{"formula": "rocksalt CdO", "xc": "r2SCAN+D3(BJ)", "G_Hill [GPa]": 55.22, "isotropic Young's modulus in the Voigt–Reuss–Hill (VRH) scheme [GPa]": 148.0, "polycrystalline longitudinal sound velocity [km/s]": 5.279, "polycrystalline transverse sound velocity [km/s]": 2.598, "θD from the mean sound velocity [K]": 369.1, "measured": "Debye temperature = 255 K (NaCl structure, diffraction, neutral-atom scattering factors, X-ray Debye-Waller factors)"}
{"formula": "orthorhombic Lu3ZrAs4", "sg": "Cmmm, #65", "case": "in the Y3ZrAs4 lattice", "xc": "PET-OMat-S (machine-learned potential)", "G_Hill [GPa]": 51.09, "isotropic Young's modulus in the Voigt–Reuss–Hill (VRH) scheme [GPa]": 124.6, "isotropic Poisson ratio (VRH)": 0.219, "polycrystalline longitudinal sound velocity [km/s]": 4.183, "polycrystalline transverse sound velocity [km/s]": 2.509, "θD from the mean sound velocity [K]": 288.8}
{"formula": "tetragonal FePt12In3", "sg": "P4/mmm, #123", "xc": "MACE-MPA-0 (machine-learned potential)", "G_Hill [GPa]": 64.03, "isotropic Young's modulus in the Voigt–Reuss–Hill (VRH) scheme [GPa]": 173.4, "elastic modulus C11 [GPa]": 258.3, "elastic modulus C12 [GPa]": 164.2, "elastic modulus C13 [GPa]": 169.3, "elastic modulus C33 [GPa]": 260.4}
{"formula": "rhombohedral In2AsPO6", "sg": "R3m, #160", "xc": "MACE-MPA-0+D3(BJ) (machine-learned potential)", "G_Hill [GPa]": 10.74, "isotropic Young's modulus in the Voigt–Reuss–Hill (VRH) scheme [GPa]": 30.83, "elastic modulus C11 [GPa]": 145.3, "elastic modulus C12 [GPa]": 103.8, "elastic modulus C13 [GPa]": 46.08, "elastic modulus C33 [GPa]": 85.94}
{"formula": "HfGeSeTe3", "sg": "Cmc21", "xc": "PET-OMat-S+D3(BJ) (machine-learned potential)", "G_Hill [GPa]": 23.79, "isotropic Young's modulus in the Voigt–Reuss–Hill (VRH) scheme [GPa]": 58.72, "isotropic Poisson ratio (VRH)": 0.234}
{"formula": "trigonal Si3GeSn2", "sg": "P3m1, #156", "xc": "MACE-MPA-0 (machine-learned potential)", "G_Hill [GPa]": 25.89, "isotropic Young's modulus in the Voigt–Reuss–Hill (VRH) scheme [GPa]": 68.20, "elastic modulus C11 [GPa]": 87.68, "elastic modulus C12 [GPa]": 42.05, "elastic modulus C13 [GPa]": 44.31, "elastic modulus C33 [GPa]": 132.6}
{"formula": "tetragonal ordered InP0.2Sb0.8", "sg": "I-4, #82", "case": "at 3 gigapascals", "xc": "PBEsol", "G_Hill [GPa]": 22.24, "isotropic Young's modulus in the Voigt–Reuss–Hill (VRH) scheme [GPa]": 59.38, "elastic modulus C11 [GPa]": 84.51, "elastic modulus C12 [GPa]": 44.50, "elastic modulus C13 [GPa]": 50.41, "elastic modulus C33 [GPa]": 79.43}
{"formula": "hexagonal ZrN", "sg": "P-62m, #189", "case": "in the ZrO lattice", "xc": "MACE-MPA-0 (machine-learned potential)", "G_Hill [GPa]": 78.28, "isotropic Young's modulus in the Voigt–Reuss–Hill (VRH) scheme [GPa]": 209.3, "elastic modulus C11 [GPa]": 365.8, "elastic modulus C12 [GPa]": 254.5, "elastic modulus C13 [GPa]": 105.9, "elastic modulus C33 [GPa]": 310.0, "measured": "unstrained ZrN (fcc, Fm-3m): Young's modulus = 510 GPa; unstrained ZrN (rock salt, Fm-3m): shear modulus = 153 GPa (average shear modulus)"}
{"formula": "monoclinic C5H4Cl2OS2", "sg": "C2/c, #15", "case": "in the C5H4Br2OS2 lattice", "xc": "rVV10", "G_Hill [GPa]": 6.14, "isotropic Young's modulus in the Voigt–Reuss–Hill (VRH) scheme [GPa]": 15.23, "isotropic Poisson ratio (VRH)": 0.240}
{"formula": "orthorhombic GaVO4", "sg": "Pnc2, #30", "xc": "PBEsol", "G_Hill [GPa]": 67.58, "isotropic Young's modulus in the Voigt–Reuss–Hill (VRH) scheme [GPa]": 181.4, "isotropic Poisson ratio (VRH)": 0.342, "polycrystalline longitudinal sound velocity [km/s]": 7.343, "polycrystalline transverse sound velocity [km/s]": 3.595}
{"formula": "orthorhombic TiNb2TaSi4", "sg": "Pmm2, #25", "xc": "PET-OMAD-S (machine-learned potential)", "G_Hill [GPa]": 70.41, "isotropic Young's modulus in the Voigt–Reuss–Hill (VRH) scheme [GPa]": 184.6, "isotropic Poisson ratio (VRH)": 0.311, "polycrystalline longitudinal sound velocity [km/s]": 6.007, "polycrystalline transverse sound velocity [km/s]": 3.147, "θD from the mean sound velocity [K]": 421.4}
{"formula": "Mg2AlBiO6", "sg": "R3", "xc": "MACE-MPA-0 (machine-learned potential)", "G_Hill [GPa]": 84.33, "isotropic Young's modulus in the Voigt–Reuss–Hill (VRH) scheme [GPa]": 215.7, "elastic modulus C11 [GPa]": 289.5, "elastic modulus C12 [GPa]": 114.2, "elastic modulus C13 [GPa]": 97.68, "elastic modulus C33 [GPa]": 268.4}